Simulation summary

Within r2SCAN + spin-orbit coupling, TiMnCo2Ir2In2 [P-4m2] is found to have an orbital moments (spins along c, Mn) of 0.037 μB, an orbital moments (spins along c, Co) of 0.028 μB, an orbital moments (spins along c, Ir) of -0.028 μB and an orbital moments (spins along a, Mn) of 0.043 μB.